Calculated properties

At the DFT-PBEsol level, Ca3Ag2 [P4/mbm] shows a volume of 27.7 Å³/atom.
At the MACE-MPA-0 (machine-learned potential) level, BaCa3Sb2O [I4mm] shows a volume of 28.7 Å³/atom.